Simulation summary

formula, symmetry, system, functional, remark, result
ZrNbFe4, F-43m, -, DFT-r2SCAN, -, G 88 GPa; Young's modulus (Y) 220 GPa
Ti3CrC, P2_1/m, -, DFT-r2SCAN, -, ρ_calc 4.93 g/cm^3; E_compound − E_competing phases 66 meV per atom; crystal binding energy relative to isolated atoms 5.42 eV/atom; density of states at the Fermi level 0.71 per eV per atom
Ba2V3(PF6)F18, R3m, -, GW (G0W0 from r²SCAN), -, calculated energy band gap 6.85 eV
(130)-oriented orthorhombic Mn2B surface, -, -, DFT-r2SCAN, -, surface energy γ 2.64 J m-2
Ti3CrCo4Si4, Pmc21, -, DFT-r2SCAN, -, compression modulus 183 GPa
ZnGaAlAs2S, P3m1, -, DFT-r2SCAN, -, compression modulus 74 GPa
CoFeScO4, R3m, -, r²SCAN+U, -, ρ_calc 4.61 g/cm^3; E_compound − E_competing phases 35 meV per atom
LiCuTe, P4/nmm, -, r²SCAN+rVV10, -, ρ_calc 5.81 g/cm^3; E_compound − E_competing phases 36 meV per atom; crystal binding energy relative to isolated atoms 3.33 eV/atom
Bi2SiS5, P-1, -, r²SCAN+rVV10, -, ρ_calc 4.64 g/cm^3; crystal binding energy relative to isolated atoms 3.66 eV/atom
(102)-oriented defect chalcopyrite ZnAl2Se4 surface, -, -, DFT-r2SCAN, -, surface energy γ 0.61 J m-2
Ni2MoSe5, P-6m2, -, r²SCAN+rVV10, the magnetic order is undecided, maximum on-site magnetic moment 0.39 Bohr magnetons; saturation magnetic polarisation Js 0.07 T; Fermi-level spin polarization magnitude 0.00 %; min(E_non-FM) − EFM 0.0 meV per magnetic atom
Cu2CoScO5, Pc, -, r²SCAN+U, -, calculated minimum direct band gap 0.31 eV
Co3O2F4, P42/mnm, (001) surface, DFT-r2SCAN, -, surface energy γ 0.85 J m-2
Cr3Co27Pt10, P-6m2, -, DFT-r2SCAN, -, G 94 GPa; Young's modulus (Y) 245 GPa
RhPdSn, Pnma, -, DFT-r2SCAN, -, G 43 GPa; Young's modulus (Y) 119 GPa
SiTe3, P21/c, -, r²SCAN+rVV10, -, magnetization M 0.00 Bohr magnetons per atom
Al2V3O6, C2/m, -, r²SCAN+U, -, G 124 GPa; Young's modulus (Y) 303 GPa
Ca5PtSi2, I4/mcm, -, DFT-PBEsol, -, average volume per atom 24.4 Å³ per atom
Mg2VSe4F, C2/m, -, r²SCAN+rVV10, -, calculated energy band gap 0.00 eV
BaMnPd6, Fm-3m, -, DFT-r2SCAN, -, compression modulus 114 GPa
(110)-oriented Th4ScCoPd14 surface, C2/m, -, DFT-r2SCAN, -, surface energy γ 1.56 J m-2
Ti5FeSb2, I4/mcm, -, DFT-r2SCAN, -, calculated energy band gap 0.00 eV
Ca4MgO5, C2/m, -, r²SCAN+U, -, calculated minimum direct band gap 4.90 eV
Fe6ZnAlC2, R-3m, -, DFT-r2SCAN, -, average volume per atom 11.2 Å³ per atom
InRuO4, P2_1/c, -, DFT-r2SCAN, -, average volume per atom 11.6 Å³ per atom
Nd2PdPb, Pmn2_1, -, DFT-r2SCAN, -, ρ_calc 8.82 g/cm^3; E_compound − E_competing phases 46 meV per atom; density of states at the Fermi level 0.49 per eV per atom
Sc2OsCd, P4/mmm, -, r²SCAN+rVV10, -, compression modulus 103 GPa
YCu4In, F-43m, -, the RPA on formation and cohesion (on r²SCAN's orbitals), -, cohesive energy in the random-phase approximation 3.63 eV/atom
Li4MnTe3, P-3m1, -, HSE06+D3, -, calculated minimum direct band gap 2.33 eV; ρ_calc 4.24 g/cm^3; E_compound − E_competing phases 50 meV per atom
MnInO2(BO3), P2_1/c, -, r²SCAN+U, -, ΔHf -2.15 eV/atom
Co2PdZn2, P4/mmm, -, DFT-r2SCAN, -, average volume per atom 12.6 Å³ per atom
LiV4OF15, Amm2, -, the RPA on the spins' coupling (on r²SCAN+U's orbitals), -, FM stabilisation energy in the random-phase approximation (RPA) -48 meV per magnetic atom